DFT results

Ca3Ga2 (C2/c); r2SCAN; unscreened plasma energy of free electrons 2.71 eV; least unscreened plasma energy over polarisations 2.48 eV; lowest plasmon 11.59 eV; plasmonic quality −ε1/ε2 at 633 nm 0.59; sunlight absorbed by an opaque piece 42 %; daylight through a 10 nm film 36 %